DFT results

formula & system & functional & remark & work function Φ [eV] \\
\hline
molybdenum rhenium sulfide (MoReS$_{4}$) & sheet, uniaxially strained in-plane by +0.5%, normal to a shortest lattice vector & PBE+SOC & - & 4.5 \\
tungsten sulfide (WS$_{2}$) & sheet, under an in-plane biaxial strain of +2% & rev-vdW-DF2 & - & 5.9 \\
TiZrPTe2 & sheet & r2SCAN meta-GGA & - & 5.1 \\
SnSTe & sheet, in the unit cell of MoSTe & revPBE+SOC & doubtful & 5.9 \\